DFT results

| formula | space group | case | theory | result |
|---|---|---|---|---|
| InGaS2 | - | sheet | PBEsol+D3 | m_h* (harmonic average over directions) 3.435 m0 |
| ZrTi₂S₆ | - | atomically thin sheet | r2SCAN+rVV10 | m_h* (harmonic average over directions) 0.188 m0 |
| trigonal In₂GaP₃ | P3m1, trigonal | (0001)-plane biaxial strain: +1% | GLLB-SC | m_h* (harmonic average over directions) 0.202 m0 |
| Ge2N2O | Cmc21 | -1.5% uniaxial strain along [001] | r²SCAN | m_h* (harmonic average over directions) 1.641 m0; total energy per atom referenced to zero strain 2.504 meV/atom; σ (uniaxial, tension positive) -3.580 GPa |